According to r2SCAN+rVV10 with HSE06 band edges + a hydrogenic model with r2SCAN's band mass, a copper-on-lead substitution in galena (PbS) (space group Fm-3m) (under the most favourable growth conditions for the dopant, Δμ_Cu = -0.21 eV and Δμ_Pb = -0.97 eV relative to the elemental phases) (remark: not checked against measurements) has a formation energy in the 0 charge state with the Fermi level at the valence band maximum of 0.88 eV.
According to r2SCAN+rVV10, the band of the bend of OH bonded to Si (9 modes per cell) at the reacting site before the step O-H* + MoO2Cl2 → O-MoO2Cl* + HCl on 4H-SiC(0001) surface with each topmost Si atom terminated by one OH group (lateral cell size 1.0 nm²) (remark: an idealized termination) has an intensity-weighted mean harmonic frequency of 1049 cm^-1 and a harmonic frequency of the deuterated isotopologue (D replacing H) of 775 cm^-1.
At the RPBE//rev-vdW-DF2 level, the reaction Sc(Me-amd)Cp2* + H* → Sc(Me-amd)(Cp)* + CpH* on Sc/Si-terminated ScSi(010) (axes c < a < b) (Me-amd: N,N'-dimethylacetamidinate) (remark: an adsorbate's ring lies on the surface, and has nearly left its metal; the path may rise further; only an estimate, as no saddle converged) shows an E_a relative to separately adsorbed reactants of 2.31 eV.
At the HISS level, a chromium-on-aluminum substitution in zincblende AlAs (N↑ − N↓ equivalent to 2 μB at q = +1 and 3 μB at q = 0) (remark: may be a broken-symmetry spin state; from an extrapolated curve; such barriers missed their lab check, and real ones can be far lower) shows an E_b,p (classical, CC diagram, q = 0 before capture) of 0.03 eV.
According to DFT-r2SCAN, Cu dissolved in cubic Mo3Al (space group Pm-3n) (chemical potentials bounded by the elemental phases or spontaneous vacancy formation, competing compounds not considered) (remark: this method missed its lab check; this route is in doubt) has an equilibrium E_a for Mo-vacancy-assisted diffusion from the ground-state site, Mo-rich of 7.17 eV and an activation energy for Mo-vacancy-mediated diffusion at equilibrium under Al-rich conditions, referenced to the most stable site of 5.46 eV.
At the LAK on r2SCAN geometries level, an O atom (bonded to 4 In; 3.67 Å from the defect) at interstitial H (charge -1; as a hydroxyl; nearest metals Ga at 2.5 Å, In at 2.5 Å, In at 2.9 Å, In at 2.9 Å and Ga at 2.9 Å) in amorphous In-Ga-O with In:Ga = 2:1 (remark: such values missed their lab check; a learned potential made the glass; metals trap two of the electrons, and in HSE06 such forms are almost never as stable as charge +1; includes a lasting rearrangement of the glass) shows a ¹⁷O quadrupole coupling constant (C_Q) of 2.27 MHz.
According to HSE06-D3//r2SCAN+rVV10, NF3 on Si(111) whose top Si atoms each carry one CH3 (0.87 intact molecules per nm²) (remark: not checked against measurements) has an adsorption energy (negative if bound) of -0.08 eV.
According to RPBE, diffusion of oxygen in bulk aluminum (remark: the same calculation in r2SCAN missed its lab check) has a diffusion barrier of interstitial O of 1.01 eV.
According to optB88-vdW//rev-vdW-DF2, the reaction NHNH* → 2 NH* on Pt(111) (remark: not checked against measurements) has a reaction energy at infinite separation of the adsorbed species of -1.20 eV.
According to ωB97X-D3(BJ), the gas-phase protolysis Ti(N(CH3)2)3Cp + N2H4 → Ti(N(CH3)2)3(NH2NH) + CpH has a reacting Ti-C bond length in reactant 1 of 2.39 Å, a Ti–C Mayer bond order in the first reactant (reacting bond) of 1.74, a net charge on the Ti atom in reactant 1 by Hirshfeld partitioning of 0.44 e, a r(H-N) for the reacting bond of reactant 2 of 1.02 Å and a Mayer bond index for the H-N bond that reacts in the second reactant of 0.99.
According to HSE06 on r2SCAN geometries, an O atom (bonded to 1 Ga and 2 Zn at 1.81 to 1.98 Å) in amorphous indium gallium zinc oxide with an atomic ratio of In:Ga:Zn = 2:1:3 (pristine, quenched model 7) (remark: such values missed their lab check; a learned potential made the glass) has a ¹⁷O quadrupole coupling constant (C_Q) of 3.38 MHz.
At the LAK on r2SCAN geometries level, an O atom (bonded to 2 Ga and 1 Zn; 2.67 Å from the defect) at interstitial H (charge -1; as a hydroxyl; nearest metals Ga at 2.4 Å, Ga at 2.6 Å, Zn at 2.6 Å, Zn at 2.8 Å and Zn at 3.0 Å) in amorphous Ga-Zn oxide (Ga:Zn = 1:2) (remark: such values missed their lab check; a learned potential made the glass; metals trap two of the electrons, and in HSE06 such forms are almost never as stable as charge +1; the sign means little, as η is near 1) shows a ¹⁷O quadrupole coupling constant (C_Q) of -4.66 MHz.
According to DFT-HSE06, a vacancy on the oxygen sublattice adjacent to a fluorine-on-oxygen substitution in alpha-Al2O3 (space group R-3c) (N↑ − N↓ equivalent to 1 μB at q = +2 and 0 μB at q = +1) (remark: the pair isn't bound at some charges; such energies were too low in their lab check) has a photon energy of vertical emission on electron capture at charge +2, if radiative of 2.87 eV, a vertical absorption energy for exciting an electron from the defect at charge +1 to the conduction band of 6.19 eV, a vertical emission energy for radiative capture of a hole by the defect in charge state +1 of 1.92 eV and an E_abs for hole photoemission to the valence band from q = +2 (vertical) of 5.24 eV.
According to LAK on r2SCAN geometries, an In atom (neighbours O at 2.06, 2.17, 2.19, 2.26, 2.28 and 2.34 Å; nearest metal Zn at 3.19 Å; 4.65 Å from the defect) at an O vacancy with one H 3.3 Å away (charge 0; as H on metal; the missing O was bonded to 1 Ga and 3 Zn; the metals nearest to the vacant site are Ga at 1.7 Å, In at 1.9 Å, Zn at 2.2 Å, Ga at 3.3 Å and In at 3.8 Å) in amorphous In-Ga-Zn oxide (In:Ga:Zn = 3:2:1) (remark: not checked against measurements; a learned potential made the glass; the isotropic part lacks core polarization; this form is never the stable one in HSE06) has an A_iso(¹¹⁵In) of 40.2 MHz, a weakest principal hyperfine coupling to the indium-115 nucleus of 37.8 MHz, a principal ¹¹⁵In hyperfine coupling constant of intermediate magnitude of 37.9 MHz and a principal value of A(¹¹⁵In) with the largest magnitude of 45.0 MHz.
According to TASK on r2SCAN geometries, GaAlAs2 (P-4m2) doped with cadmium to 3.4×10²⁰ cm⁻³ (3.12% of the gallium sites) (ordered alloy, periodically repeated neutral dopants, lattice constants fixed at the undoped r2SCAN values, no SOC) (remark: not checked against measurements) has a host-core-aligned shift of the valence band maximum (VBM) with doping of 0.093 eV, a band-unfolding weight of the VBM state of 86 %, a Cd character at the top of the valence band of 3.5 %, a ΔE_C on doping (host-core aligned) of 0.047 eV, a spectral weight retained by the conduction band edge of 96 % and a Cd-projected weight of the conduction-band edge of 0.3 %.
At the DFT-HSE06 level, an yttrium-on-zirconium substitution adjacent to a fluorine-on-oxygen substitution in monoclinic ZrO2 (space group P21/c) (lowest-energy configuration for each charge state) (remark: the supercell may bias an open shell's anisotropy; unreliable, as a carrier is only weakly bound; not checked against measurements) shows a ΔE_form at ε_vol = -1.5% (hydrostatic), q = -1, E_F at VBM of 162 meV, a ΔE_form at ε_vol = +1.5% (hydrostatic), q = -1, E_F at VBM of -145 meV, a ΔE_form (-2% biaxial strain, (001) plane, q = -1, E_F at VBM) of 330 meV, a ΔE_form (+2% biaxial strain, (001) plane, q = -1, E_F at VBM) of -287 meV, a change in defect formation energy at -1% strain under uniaxial stress along [100], charge state -1, Fermi level at the VBM of 91 meV and a change in defect formation energy at +1% strain under uniaxial stress along [100], charge state -1, Fermi level at the VBM of -92 meV.
At the DFT-r2SCAN level, an interstitial potassium atom in monoclinic Al7BN8 (space group Cm) (alloy with ordered site occupancies) (remark: a lower state may be missing; the guest may have taken a host atom's site) shows a number of unpaired electrons per defect of charge 0 of 1 and a K local moment for q = 0 (PAW sphere) of 0.00 μ_B.
At the HSE06 ΔSCF level, a Ga atom (bonded to 1 O at 1.83 Å and 2 As at 2.40 to 2.49 Å; 0.0 Å from the defect's centre; 0.8 Å into the In0.5Ga0.5As from the interface) at a Ga dangling bond (backed by two As and one O) (charge +1; 0.8 Å into the In0.5Ga0.5As from the interface) in a stack of Al2O3/In0.5Ga0.5As(001) with the substrate ending in a cation plane (remark: atoms' shifts narrowly missed their lab check; one small model of the interface; the alloy is an ordered stand-in) shows a Ga 2p CLS vs. the mean BE in the defect-free In0.5Ga0.5As interior of 1.23 eV.
According to DFT-HSE06, an O vacancy with added 2 H near the interface of SiO2 on Si(001) (model 3) (in the amorphous SiO2, 1.8 Å away from interface 1) (remark: one site in one model; the passivant doesn't stay bonded at the defect; this method missed its lab check) has a Fermi contact coupling of 29Si at the atom carrying the most spin, charge state +1 of -74.1 MHz.
At the PBEsol on r2SCAN geometries level, the model's only W atom bonded to nine W and one Al in the electrode in a stack of W(110)/a-Al2O3/W(110) (remark: atoms' shifts narrowly missed their lab check; one small model of the interface; the stack has a lower, rebuilt form) shows a W 4f binding-energy shift without final-state screening, taking the mean line inside the electrode as zero of -0.10 eV.
At the r2SCAN+rVV10//rev-vdW-DF2 level, the formation of SiH2I* and I* from SiH2I2* on the Ni/Si-terminated NiSi(111) slab with Ni preadsorbed at an areal density of 7.8 nm⁻² (simulation cell of 1.16 nm² in the surface plane) (remark: not checked against measurements; the surface itself rearranges; an adsorbate has partly split; an adsorbed state may be short-lived; it may split as it lands; a bond is so stretched that an adsorbate may be little more than its pieces) shows a reaction energy at infinite separation of the adsorbed species of -0.38 eV.
At the DFT-HSE06 level, B on Si's site next to Ga on Si's site in alpha-quartz SiO2 (space group P3221) (in its lowest form at each charge) (remark: the pair may not be bound; not checked against measurements) shows a transition level ε(-1/-2) measured from the VBM of 3.64 eV.
According to ωB97M-V//ωB97X-D3(BJ), the gas-phase dissociation Si(OMe)3(dmae)⁺ → Si(OMe)2(dmae) + OCH3⁺ (rearranged) (dmae: 2-dimethylaminoethoxo) (remark: not checked against measurements) has a fragmentation energy at 0 K of 5.07 eV.
According to RPBE//r2SCAN+rVV10, the reaction Bi (second layer) + Si (top layer) → Bi (top layer) + Si (second layer) (direct exchange between the top two layers; the two bonded atoms swap places directly, with no adatom or vacancy to help) on adsorbate-free Si(001)-(2×1) strained biaxially by +3.0% in the surface plane (2.51 nm² slab cell) (remark: not checked against measurements; a bare dimer is flat rather than buckled in some state; its electronic state is in doubt; on this stretched face a flat dimer may be lower) has an energy of reaction of -1.14 eV.